Computed values

Within r²SCAN+U, NaMnCrF6 (P321) (600 K) is found to have a frequency below which phonons contribute 50% of κ_L of 45 cm⁻¹ and a frequency below which phonons contribute 90% of κ_L of 140 cm⁻¹.
Within DFT (r2SCAN), BeCdGe2As4 (I-4) is found to have a maximum TSM electromechanical coupling k² of 0.2 %, a maximum effective transverse piezoelectric coefficient e_31,f of 0.17 C/m2 and a maximum energy harvesting figure of merit of 0.23 GPa.
CrSiF6·4H2O (P2_1/c) was studied in r²SCAN+U+rVV10, where its specific heat at constant volume at 298 K equals 1.08 J/g·K.
Within r²SCAN+rVV10, CdAlCl4 (P-1) is found to have an average Cd vibrational frequency ω_av of 82 cm⁻¹, an average Al vibrational frequency ω_av of 363 cm⁻¹ and an average Cl vibrational frequency ω_av of 172 cm⁻¹.
Sr3Ta4O12 (Im-3) was studied in PBEsol + spin-orbit coupling, where its Drude plasma energy equals 3.7 eV, its Fermi-surface rms of the electron group velocity equals 0.63 ×10⁶ m/s, its ω_log equals 32 meV, its α²F(ω)/ω-weighted RMS phonon energy equals 48 meV, its λ⟨ω²⟩ equals 470 meV² and its phonon energy at which the cumulative electron-phonon coupling λ(ω) reaches half its total equals 37 meV.
TeSeO4 (Cc) was studied in DFT (r2SCAN), where its average Te vibrational frequency ω_av equals 170 cm⁻¹, its average Se vibrational frequency ω_av equals 245 cm⁻¹ and its average O vibrational frequency ω_av equals 399 cm⁻¹.
Zr2RuPtSb2 (I-42d) was studied in HSE06 + spin-orbit coupling, where its undoped thermopower at 900 K with ∇T along a equals 88 μV K⁻¹ and its intrinsic c-axis thermopower at 900 K equals 384 μV K⁻¹.
Within HSE06 + spin-orbit coupling, conduction electrons in lead(IV) sulfide (PbS2) (Pa-3) is found to have a Seebeck coefficient α for a doping density of 1e+18/cm³ at 300 K of -457 μV K⁻¹, a Seebeck coefficient α for a doping density of 1e+19/cm³ at 300 K of -293 μV K⁻¹, a Seebeck coefficient α for a doping density of 1e+20/cm³ at 300 K of -210 μV K⁻¹ and a Seebeck coefficient α for a doping density of 1e+21/cm³ at 300 K of -104 μV K⁻¹.